First-principles data

Rh2NbGa in I4/mmm by r²SCAN → orbital-resolved DOS at E_F for Rh 4d (eV⁻¹ per Rh atom) 0.30, orbital-resolved DOS at E_F for Nb 4d (eV⁻¹ per Nb atom) 0.59, orbital-resolved DOS at E_F for Ga 4s (eV⁻¹ per Ga atom) 0.004, orbital-resolved DOS at E_F for Ga 4p (eV⁻¹ per Ga atom) 0.14
YbNiIn4 in Cmcm by r²SCAN → orbital-resolved DOS at E_F for Yb 5d (eV⁻¹ per Yb atom) 0.34, orbital-resolved DOS at E_F for Yb 4f (eV⁻¹ per Yb atom) 0.81, orbital-resolved DOS at E_F for Ni 3d (eV⁻¹ per Ni atom) 0.36, orbital-resolved DOS at E_F for In 5s (eV⁻¹ per In atom) 0.056, orbital-resolved DOS at E_F for In 5p (eV⁻¹ per In atom) 0.23
yttrium palladium sulfide Y7PdS5 in #63 by r²SCAN → orbital-resolved DOS at E_F for Y 4d (eV⁻¹ per Y atom) 0.65, orbital-resolved DOS at E_F for Pd 4d (eV⁻¹ per Pd atom) 0.16, orbital-resolved DOS at E_F for S 3p (eV⁻¹ per S atom) 0.068
SrMgIn6 in P4/mmm by r²SCAN → orbital-resolved DOS at E_F for Sr 4d (eV⁻¹ per Sr atom) 0.31, orbital-resolved DOS at E_F for In 5s (eV⁻¹ per In atom) 0.097, orbital-resolved DOS at E_F for In 5p (eV⁻¹ per In atom) 0.28
intermetallic Sc4Rh3Al in #123 by r²SCAN → orbital-resolved DOS at E_F for Sc 3d (eV⁻¹ per Sc atom) 0.41, orbital-resolved DOS at E_F for Rh 4d (eV⁻¹ per Rh atom) 0.40, orbital-resolved DOS at E_F for Al 3p (eV⁻¹ per Al atom) 0.36
intermetallic NiAuSn4 in #14 by r²SCAN → orbital-resolved DOS at E_F for Ni 3d (eV⁻¹ per Ni atom) 0.21, orbital-resolved DOS at E_F for Au 5d (eV⁻¹ per Au atom) 0.051, orbital-resolved DOS at E_F for Sn 5s (eV⁻¹ per Sn atom) 0.050, orbital-resolved DOS at E_F for Sn 5p (eV⁻¹ per Sn atom) 0.41
ordered Zr0.75Ti0.25 in #59 by r²SCAN → orbital-resolved DOS at E_F for Zr 4d (eV⁻¹ per Zr atom) 0.66, orbital-resolved DOS at E_F for Ti 3d (eV⁻¹ per Ti atom) 1.09
europium aluminum germanide EuAl2Ge2 in #164 by r²SCAN → orbital-resolved DOS at E_F for Eu 5d (eV⁻¹ per Eu atom) 0.18, orbital-resolved DOS at E_F for Eu 4f (eV⁻¹ per Eu atom) 0.72, orbital-resolved DOS at E_F for Al 3p (eV⁻¹ per Al atom) 0.057, orbital-resolved DOS at E_F for Ge 4s (eV⁻¹ per Ge atom) 0.013, orbital-resolved DOS at E_F for Ge 4p (eV⁻¹ per Ge atom) 0.093
intermetallic TiMnRu2 in #123 by r²SCAN → orbital-resolved DOS at E_F for Ti 3d (eV⁻¹ per Ti atom) 0.33, orbital-resolved DOS at E_F for Mn 3d (eV⁻¹ per Mn atom) 0.29, orbital-resolved DOS at E_F for Ru 4d (eV⁻¹ per Ru atom) 0.44
intermetallic NbCoRu2 in #123 by r²SCAN → orbital-resolved DOS at E_F for Nb 4d (eV⁻¹ per Nb atom) 0.42, orbital-resolved DOS at E_F for Co 3d (eV⁻¹ per Co atom) 0.90, orbital-resolved DOS at E_F for Ru 4d (eV⁻¹ per Ru atom) 0.93
calcium cobalt rhodium arsenide CaCoRhAs2 in #119 by r²SCAN → orbital-resolved DOS at E_F for Ca 3d (eV⁻¹ per Ca atom) 0.26, orbital-resolved DOS at E_F for Co 3d (eV⁻¹ per Co atom) 0.55, orbital-resolved DOS at E_F for Rh 4d (eV⁻¹ per Rh atom) 0.37, orbital-resolved DOS at E_F for As 4s (eV⁻¹ per As atom) 0.024, orbital-resolved DOS at E_F for As 4p (eV⁻¹ per As atom) 0.21
Zr2RhGe2 in P4/mbm by r²SCAN → orbital-resolved DOS at E_F for Zr 4d (eV⁻¹ per Zr atom) 0.75, orbital-resolved DOS at E_F for Rh 4d (eV⁻¹ per Rh atom) 0.64, orbital-resolved DOS at E_F for Ge 4s (eV⁻¹ per Ge atom) 0.019, orbital-resolved DOS at E_F for Ge 4p (eV⁻¹ per Ge atom) 0.10
intermetallic Y3Pd4 in #148 by r²SCAN → orbital-resolved DOS at E_F for Y 4d (eV⁻¹ per Y atom) 0.51, orbital-resolved DOS at E_F for Pd 4d (eV⁻¹ per Pd atom) 0.084
intermetallic Y3RuIn3Sn2 in #189 by r²SCAN → orbital-resolved DOS at E_F for Y 4d (eV⁻¹ per Y atom) 0.40, orbital-resolved DOS at E_F for Ru 4d (eV⁻¹ per Ru atom) 0.22, orbital-resolved DOS at E_F for In 5s (eV⁻¹ per In atom) 0.021, orbital-resolved DOS at E_F for In 5p (eV⁻¹ per In atom) 0.12, orbital-resolved DOS at E_F for Sn 5s (eV⁻¹ per Sn atom) 0.004, orbital-resolved DOS at E_F for Sn 5p (eV⁻¹ per Sn atom) 0.099
intermetallic Pd2Pt5Bi in #55 by r²SCAN → orbital-resolved DOS at E_F for Pd 4d (eV⁻¹ per Pd atom) 0.74, orbital-resolved DOS at E_F for Pt 5d (eV⁻¹ per Pt atom) 0.93, orbital-resolved DOS at E_F for Bi 6s (eV⁻¹ per Bi atom) 0.15, orbital-resolved DOS at E_F for Bi 6p (eV⁻¹ per Bi atom) 0.21
V6GeP in #200 by r²SCAN → orbital-resolved DOS at E_F for V 3d (eV⁻¹ per V atom) 1.13, orbital-resolved DOS at E_F for Ge 4s (eV⁻¹ per Ge atom) 0.012, orbital-resolved DOS at E_F for Ge 4p (eV⁻¹ per Ge atom) 0.12, orbital-resolved DOS at E_F for P 3p (eV⁻¹ per P atom) 0.072